{"compound": "Br₂Cd₃Cl₂F₂", "space_group": "Fmmm", "method": "LAK", "remark": "doubtful: it includes the strain energy of another functional's geometry", "E_mix (ref. Cd₃F₂Br₄ and Cd₃F₂Cl₄, both I4/mmm) [meV per atom]": -1.851}